First-principles data

| compound | symmetry | system | functional | remark | result |
|---|---|---|---|---|---|
| MnAg3Se4 | I-42m | - | MACE-MPA-0 (machine-learned potential) | - | formation enthalpy -0.2 eV per atom |
| orthorhombic potassium monophosphide | P2₁2₁2₁, No. 19 | Te at the P position (6-fold site), 1 in 16 | AM05 | - | theoretical energy separation between the highest filled and lowest empty states 0.168 eV |
| Ca3YPt4 | I4/mmm | neutral Y-on-Ca antisite (8-fold site), 32-atom cell | DFT (PBEsol) | doubtful | density of states within about 0.4 eV of the Fermi energy 0.326 states/eV per atom |
| rhombohedral Al2 B2 O7 V1 | R32, No. 155 | - | DFT (r2SCAN) | - | a 4.667 angstrom; unit cell dimension c 22.87 angstrom |
| monoclinic La3 N1 Se1 Te1(010) surface | P2₁/m, No. 11 | 4.2 Å film | SCAN+rVV10 | doubtful: it includes the strain energy of another functional's geometry | specific surface energy 0.8 J m-2 |
| orthorhombic ordered Mg₀.₅Zn₀.₅O | Cmmm, No. 65 | F at the O position (site 3 of 4), 1 in 12 | DFT (PBEsol) | - | substitution energy 1.0 eV |
| monoclinic F6 Fe1 Y1(100) surface | C2/m, No. 12 | 5.2 Å film | HISS | - | theoretical E_gap 5.8 eV |
| Pd8Cu | - | (110) film, about 12 Å thick ({100} on the underlying cubic axes), with Au for the outermost Pd | DFT (r2SCAN) | - | density of states within about 0.2 eV of the Fermi energy 1.014 states/eV per atom |
| monoclinic As1 Fr4 Hg1 P1 | P2₁/m, No. 11 | - | DFT (PBEsol) | doubtful: it relaxed to a cell whose proportions differ from the given one's by over 8% | ΔH_mix relative to Fr₄HgP₂ (R3̄m) and Fr₄HgAs₂ (R3̄m) 0.401 meV per atom |
| monoclinic C2 Ta1 Zr2 | C2/c, No. 15 | neutral Zr vacancy (site 2 of 2), 30-atom cell, from the pure elements | SevenNet-0 (machine-learned potential) | - | E_form 4.3 eV |
| rhombohedral Cs4 Hg1 P2(112̄0) surface | R3̄m, No. 166 | 6.1 Å film | vdW-DF3-opt2 | doubtful: it includes the strain energy of another functional's geometry | specific surface energy 0.2 J m-2 |
| monoclinic B8 C4 S1 Se3 | C2, No. 5 | - | DFT (r2SCAN) | - | volume 10 A^3/atom |